Simulation summary

Crystal & Space group & System & Theory & Remark & Result \\
\hline
ScAl & Pm-3m & interstitial O, most stable site, O next to 2 Al and 4 Sc, O taken from O2 gas & r2SCAN+rVV10 on rescaled r2SCAN geometries & not checked against measurements & dissolution energy neglecting zero-point vibrations -5.04 eV; dissolution energy with r2SCAN zero-point correction -5.02 eV \\
OSG network (SiCOH) of composition Si$_{30}$C$_{10}$O$_{55}$H$_{30}$ with a third as many CH3 groups as silicon atoms & - & one H2O molecule, energetically preferred site in one glass model, centered 2.73 Å from the nearest atom of the unperturbed network, closest approach H–O at 2.15 Å & PBE0-D3(BJ) on r2SCAN+rVV10 geometries & not checked against measurements; the glass is a bond-switching model & solution energy E$_{sol}$ (gas-phase reference, negative = bound) -0.50 eV \\
an extra Al atom in amorphous Sc2O3 & - & charge +1, Fermi level at mid-gap, mean over cells' lowest sites & HSE06 on r2SCAN geometries & not checked against measurements; a learned potential made the glass; charge or spin leaves the guest in some cells; an electronic state is unsure; the glass settled further in some cells & formation energy with μ_Al set to the energy of an isolated Al atom -4.50 eV \\
zirconium nitride (ZrN) & #225 & N-site Al (Al$_\text{N}$), chemical-potential range limited by precipitation of the pure elements or by vacancies forming spontaneously, without other compounds as competing phases & optB86b-vdW on r2SCAN geometries & not checked against measurements & solution energy of Al under Zr-rich conditions, relative to bulk Al 4.54 eV; solution energy of Al under N-rich conditions, relative to bulk Al 7.36 eV \\
Mo2N & I41/amd & Co on Mo's site, rich limits set by the pure elements or spontaneous vacancies, ignoring other compounds & r2SCAN & not checked against measurements; the host's order may not be its lowest; the perfect host can distort, which makes this less sure; may not be converged with the cell's size & solution energy of Co under Mo-rich conditions, relative to bulk Co 0.00 eV; solution energy of Co under N-rich conditions, relative to bulk Co -0.02 eV \\
interstitial Ir atom in amorphous hydrogenated silicon carbonitride, a-SiCN:H, containing 39 at.% H & - & total cell charge 0, mean over cells of the lowest-energy site & r2SCAN & not checked against measurements; the glass is a bond-switching model & solution energy with bulk iridium as the reference state 1.82 eV; formation energy with μ_Ir set to the energy of an isolated Ir atom -5.29 eV \\
titanium trialuminide (TiAl$_3$) & #139 & Al-site Li (Li$_\text{Al}$), most stable of the symmetry-inequivalent sites, chemical-potential limits from the pure elements or the onset of spontaneous vacancies, other compounds neglected & r2SCAN & not checked against measurements & solution energy of Li under Ti-rich conditions, relative to bulk Li 0.66 eV; solution energy of Li under Al-rich conditions, relative to bulk Li 1.24 eV \\
dimolybdenum carbide (Mo$_2$C) & #60 & C-site Al (Al$_\text{C}$) & RPBE on r2SCAN geometries & not checked against measurements & Al impurity formation energy, referenced to bulk Al and diamond 4.80 eV \\